[r2SCAN] Ca2Pd5Au12 (R-3m): 4d orbital population per Pd atom (occupied states) = 9.5, palladium 4d band centre (filled states only, Fermi level at zero) = -2.27 eV, 5d orbital population per Au atom (occupied states) = 9.8, gold 5d band centre (filled states only, Fermi level at zero) = -4.29 eV
[r2SCAN+U] RaFeTeO6 (P312): NV (300 K) = 1.5e+20 per cm³, valence-band separation Ev1 − Ev2 within the VBM spin channel = 0.93 eV, ΔE to VB top of opposite spin = 0.88 eV
[r2SCAN shifted to the HSE06 gap] RaEu2F8 (C2/m): n(589 nm) at 33° from c = 1.52, n(589 nm) at 24° from the a axis = 1.54, refractive index at 589 nm for light polarized along b = 1.54
[r2SCAN+rVV10] ZrNbTe3 (C2/m): mean atomic volume = 24.9 Å³/atom